{"formula": "melt-quenched amorphous InGaZnO4 (quench rate 270 K/ps)", "case": "Ga atom (neighbours O at 1.78, 1.89, 2.00 and 2.02 Å; nearest metal Ga at 2.83 Å; 1.67 Å from the defect) at an O vacancy (charge +1; the missing O was bonded to 1 In and 2 Ga; nearest metals Ga at 1.5 Å, Ga at 1.7 Å, In at 2.4 Å, In at 3.4 Å and In at 3.7 Å)", "xc": "LAK on r2SCAN geometries", "remark": "not checked against measurements; a learned potential made the glass; the isotropic part lacks core polarization; this form is never the stable one in HSE06", "isotropic ⁶⁹Ga hyperfine coupling [MHz]": 715, "principal ⁶⁹Ga hyperfine value (smallest in size) [MHz]": 673, "principal ⁶⁹Ga hyperfine value (middle in size) [MHz]": 675, "principal ⁶⁹Ga hyperfine value (largest in size) [MHz]": 797}